Calculated properties

According to r2SCAN, tetragonal RhAuIn2 (P4/mmm) has an unscreened plasma frequency of 6.37 eV, an rms Fermi velocity ⟨v_F²⟩^(1/2) of 7.72 ×10⁵ m/s, an electrical resistivity times electron MFP of 10.6 ×10⁻¹⁶ Ω m², a min. plasma freq. of 6.09 eV, an ω_p,max of 6.91 eV and a ρ × λ (best axis) of 8.80 ×10⁻¹⁶ Ω m². At the r2SCAN level, tetragonal ScZn2Si (P4/mmm) shows an E_form of -0.40 eV per atom. According to r2SCAN, orthorhombic HfZr2Ni4Ge4 (Immm) has an unscreened plasma frequency of 2.11 eV, an rms Fermi velocity ⟨v_F²⟩^(1/2) of 2.72 ×10⁵ m/s, an electrical resistivity times electron MFP of 39.0 ×10⁻¹⁶ Ω m², a min. plasma freq. of 1.13 eV, an ω_p,max of 2.66 eV and a ρ × λ (best axis) of 27.8 ×10⁻¹⁶ Ω m². At the r2SCAN level, monoclinic Ti4Ta4Mo3 (C2/m) shows a DOS at the Fermi level (SOC included) of 0.97 per eV per atom. At the r2SCAN+rVV10 level, triclinic C17H14Cl2O3 (P-1) shows a ΔE_hull of 257 meV per atom, an E_coh of 5.02 eV per atom and a density of 1.57 g cm⁻³. According to r2SCAN, rhombohedral MgFe3Rh4 (R-3m) has a reflectivity at 450 nm of 62 %, a reflectivity at 550 nm of 60 %, a reflectivity at 633 nm of 59 % and a reflectivity at 650 nm of 60 %. According to r2SCAN+SOC, monoclinic C8H6F8N4O8 (P21/c) has a VB spin splitting of 0.00 meV, a linear spin-splitting coefficient for holes of 0.00 eV Å, a conduction-band spin splitting of 0.00 meV and a k-linear conduction-band spin-splitting coefficient of 0.00 eV Å. At the r2SCAN level, cubic HfRhIrIn (F-43m) shows an average Bader volume of Hf of 12.4 Å^3, an average Bader volume of Rh of 18.3 Å^3, an average Bader volume of Ir of 21.9 Å^3 and an average Bader volume of In of 14.8 Å^3. At the r2SCAN level, orthorhombic V2Ir3Pt (Cmmm) shows a magnetization of 0.20 T and a spin polarization P at the Fermi energy of 41 %. According to r2SCAN, orthorhombic Ba3In2Si3 (Cmcm) has a mean net atomic charge of Ba from Bader analysis of 1.18 e, a mean net atomic charge of In from Bader analysis of -0.01 e and a mean net atomic charge of Si from Bader analysis of -1.17 e. At the r2SCAN level, orthorhombic Cr6RuRh5 (Immm) shows a Cr–Rh nearest-neighbor distance of 2.65 Å and a Cr–Ru nearest-neighbor distance of 2.65 Å. According to r2SCAN, orthorhombic Rb2BeF4 (Pnma) has a C44 of 15.7 GPa, a C55 of 18.8 GPa and a C66 of 18.3 GPa. At the r2SCAN level, tetragonal Sc2MgSiC (P4/mmm) shows an E_form of -0.57 eV per atom. According to r2SCAN+SOC, Fe14GaAl (Cmmm) has a spin contribution to the magnetization of 2.19 T. According to r2SCAN, Mn2CoRu (P4/mmm) (remark: metallic, and in good metals electrons carry most of the heat) has a B/G of 1.80, a speed of sound (longitudinal) of 6.16 km/s, a transverse wave speed c_T of 3.48 km/s, a Debye sound velocity v_D of 3.87 km/s, a θ_Debye of 496 K and a κ_L,min of 1.4 W m-1 K-1. According to r2SCAN, orthorhombic LaCe2RhPd2Pb3 (Amm2) has a per-atom electron population of the occupied La(5d) states of 2.1, an occupied La 5d band centre relative to E_F of -2.21 eV, a per-atom electron population of the occupied La(4f) states of 0.2, an occupied La 4f band centre relative to E_F of -1.68 eV, a per-atom electron population of the occupied Ce(5d) states of 2.1 and an occupied Ce 5d band centre relative to E_F of -2.22 eV.